| crystal | space group | method | remark | formation energy [eV/atom] |
|---|---|---|---|---|
| TiTaAl2 | C2/m | GGA-PBEsol | doubtful: it includes the strain energy of another functional's geometry | -0.34 |
| RuNi2Cu | Cmmm | MACE-MPA-0 (machine-learned potential) | - | 0.13 |
| Pt3Zn3Sn2 | R3m | PW91 | doubtful: it includes the strain energy of another functional's geometry | -0.21 |
| LaLuY2O6 | I-42m | GGA-PBEsol | - | -3.23 |
| ordered ReS1.5Se0.5 | Pm | rev-vdW-DF2 | doubtful: it includes the strain energy of another functional's geometry | -0.43 |
| HgZnGaBi2 | P2/m | GGA-PBEsol | doubtful: it includes the strain energy of another functional's geometry | 0.25 |
| GaAl2N3 | P6_3mc | PBEsol+D3 | doubtful: it includes the strain energy of another functional's geometry | -1.18 |
| ordered ScIn0.5Al0.5O3 | Cm | MACE-MPA-0 (machine-learned potential) | - | -2.95 |